DFT results

Task: estimate the r²SCAN+rVV10 shifted to the HSE06 gap result for BaOs2F12 (P-1, triclinic).
Answer: energy at which direct absorption first reaches 1 per micrometre 3.72 eV, computed absorption onset energy minus bandgap 0.04 eV, energy at which direct absorption first reaches 10 per micrometre 6.20 eV, direct optical absorption coefficient α at λ = 589 nm 0.00 per μm and ideal solar conversion efficiency of a 0.5 micron thick PV cell without phonon-assisted absorption 0.5 %